Within SevenNet-0 (machine-learned potential), Co1 Ge3 Hf3 Pd2 [Amm2] is found to have a volume of 16.5 Å³ per atom.